Simulation summary

Crystal & System & Functional & Remark & Initial-state In 1s binding-energy shift (relative to its element's mean in the defect-free film) [eV] & Initial-state In 1s binding-energy shift (relative to the same atom without the defect) [eV] \\
\hline
non-crystalline InGaZnO$_4$ & In atom (bonded to 6 O; 3.52 Å from the defect) at an O vacancy (charge +2; the missing O was bonded to 3 In and 1 Zn; nearest metals In at 2.2 Å, Zn at 2.3 Å, In at 2.4 Å, In at 2.6 Å and Ga at 3.1 Å) & DFT-r2SCAN & not checked against measurements; a learned potential made the glass; without the cell's charged background, about 0.2 eV higher per unit of positive charge; with the core hole its sign may differ & 0.32 & 0.44 \\